Simulation summary

formula  symmetry  system  method  half the trace of the surface stress tensor (tensile positive) [N/m]
SrAuSn2  Cmcm  (0 0 1) surface plane, outermost layer SrAuSn2, subsurface SrAuSn2  DFT (r2SCAN)  1.8